PbCl2-type thorium disulfide(001) surface (space group No. 62), 8.6 Å slab | LDA (remark: doubtful: it includes the strain energy of another functional's geometry) | γ_surf 0.9 J/m2
GaAlN2 (space group R3m), (11-20) surface, 6.3 Å film | r²SCAN | γ_surf 2.2 J/m2